{"compound": "Li4Co3Mn(PO4)4", "space_group": "#6", "method": "r2SCAN+U", "bulk modulus [GPa]": 100}
{"compound": "Hf15TaC8N8", "space_group": "#1", "method": "LDA", "bulk modulus [GPa]": 286}
{"compound": "RuCuGa2", "space_group": "#225", "method": "r2SCAN", "bulk modulus [GPa]": 174}
{"compound": "HfNbO4", "space_group": "I41md", "method": "r2SCAN+rVV10", "bulk modulus [GPa]": 233}
{"compound": "Cu7Ge", "space_group": "Pmmn", "method": "r2SCAN", "bulk modulus [GPa]": 153}
{"compound": "Sr3Al2P4", "space_group": "#15", "method": "r2SCAN+rVV10", "bulk modulus [GPa]": 57}
{"compound": "Fe4Co8Ga3Si", "space_group": "#221", "method": "r2SCAN", "bulk modulus [GPa]": 215}
{"compound": "Ca3In2As4", "space_group": "#58", "method": "r2SCAN+rVV10", "bulk modulus [GPa]": 51}
{"compound": "Li3LaAs2", "space_group": "#164", "method": "r2SCAN+rVV10", "bulk modulus [GPa]": 55}
{"compound": "PtAu", "space_group": "#129", "method": "r2SCAN", "bulk modulus [GPa]": 203}
{"compound": "Ta3Nb2B6", "space_group": "#65", "method": "r2SCAN", "bulk modulus [GPa]": 295}
{"compound": "Y5Al2Sn", "space_group": "I4/mcm", "method": "r2SCAN+rVV10", "bulk modulus [GPa]": 59}
{"compound": "hexagonal WC", "space_group": "P-6m2", "method": "r2SCAN", "bulk modulus [GPa]": 404, "experiment": "bulk modulus = 384 GPa (WC type)"}
{"compound": "BaSiF6", "space_group": "#166", "method": "r2SCAN", "bulk modulus [GPa]": 62}
{"compound": "Sr12Co6Si11O39(CO3)", "space_group": "#1", "method": "r2SCAN+U", "bulk modulus [GPa]": 91}
{"compound": "SrAu5In", "space_group": "I-4m2", "method": "r2SCAN", "bulk modulus [GPa]": 98}
{"compound": "Sn2SiO6", "space_group": "C2/c", "method": "r2SCAN", "bulk modulus [GPa]": 43}
{"compound": "monoclinic fergusonite LuNbO4", "method": "r2SCAN", "bulk modulus [GPa]": 162}
{"compound": "AlRuO4", "space_group": "#109", "method": "r2SCAN", "bulk modulus [GPa]": 237}
{"compound": "In4SbSe3", "space_group": "I4/mmm", "method": "r2SCAN+rVV10", "bulk modulus [GPa]": 61}
{"compound": "CrAu5", "space_group": "#65", "method": "r2SCAN", "bulk modulus [GPa]": 144}
{"compound": "La3Ni3Sn4", "space_group": "#220", "method": "r2SCAN", "bulk modulus [GPa]": 75}
{"compound": "CuHf4N3", "space_group": "#166", "method": "r2SCAN", "bulk modulus [GPa]": 207}
{"compound": "GaCrO3", "space_group": "#148", "method": "r2SCAN+U", "bulk modulus [GPa]": 234}